- Al8Mn4Sc (I4/mmm, No. 139): r²SCAN Fermi-level DOS projected onto Sc 3d orbitals (per eV per Sc atom) 0.34, Fermi-level DOS projected onto Mn 3d orbitals (per eV per Mn atom) 0.48, Fermi-level DOS projected onto Al 3p orbitals (per eV per Al atom) 0.11
- HgMn(SeO4)2 (C2/m): r2SCAN+U average Hg Bader charge 1.25 e, average Mn Bader charge 1.66 e, average Se Bader charge 2.98 e, average O Bader charge -1.11 e